Calculations on Gd2GeBr2 in P-3m1 with r2SCAN+rVV10 yield a Néel temperature of 16 K, a magnetic ordering temperature in the mean-field approximation of 37 K, a Weiss temperature θ_W of -73 K, a width of the magnon spectrum of 3.8 meV and a maximum magnon velocity of 2.0 km/s.

Calculations on tetragonal Mg6ZnCoO8 in P4/mmm with DFT-r2SCAN yield a Néel temperature of 171 K, a magnetic ordering temperature in the mean-field approximation of 352 K, a Weiss temperature θ_W of -339 K, a width of the magnon spectrum of 65 meV, a maximum magnon velocity of 29 km/s and a minimum spin-wave velocity of 4.4 km/s.

Calculations on VRhPdCu in P4mm with DFT-r2SCAN yield a Néel temperature of 265 K, a magnetic ordering temperature in the mean-field approximation of 319 K, a Weiss temperature θ_W of 179 K, a width of the magnon spectrum of 219 meV and a maximum magnon velocity of 36 km/s.

With r2SCAN+U, we obtain for VSb2O5 in Pnma a Néel temperature of 3.9 K, a magnetic ordering temperature in the mean-field approximation of 18 K, a Weiss temperature θ_W of -17 K, a width of the magnon spectrum of 8.6 meV and a maximum magnon velocity of 3.5 km/s.